Simulation summary

Crystal	Case	Functional	Remark	Adsorption energy of the reacted state relative to the gas-phase molecule (negative if exothermic) [eV]
AlMe2Cl adsorbed on hydroxylated bixbyite In2O3(111), with 3.4 bridging OH per nm²	coverage 0.56 per nm², reacted: split into AlCH3Cl (on O) and CH3 (on O), 1 Al-C bond opened	r2SCAN+rVV10	not checked against measurements; electrons probably enter the slab's conduction band, so it's sensitive to the cell and method; counts from the monomer, though the vapour can be largely dimers; other products may be lower	-2.85
SiCl$_{2}$ on H-terminated Si$_{0.5}$Ge$_{0.5}$(100)-(2×1), with one H per dimer atom	coverage 0.82 per nm², reacted: its Si on 1 Ge and 1 Si, inserted into a surface bond, and in the surface 1 Ge-Si bond opened	rev-vdW-DF2//r2SCAN+rVV10	not checked against measurements; one random arrangement of the alloy; other products may be lower	-1.87
SiMe3Cl adsorbed on fluorinated β-Ga2O3(010), with 2.9 terminal F and 8.7 bridging F per nm²	coverage 0.73 per nm², reacted: split into SiC3H9 (on F) and Cl (on Ga), 1 Si-Cl bond opened	HSE06-D3//r2SCAN+rVV10	not checked against measurements; the surface is metastable, as it has a lower form; other products may be lower	-1.93
trimethylchlorosilane adsorbed on clean GaN(10$\bar{1}$0)	coverage 1.01 per nm², reacted: split into SiC2H6Cl (on Ga and N) and CH3 (on Ga), 1 Si-C bond opened	rev-vdW-DF2//r2SCAN+rVV10	not checked against measurements; other products may be lower	-2.43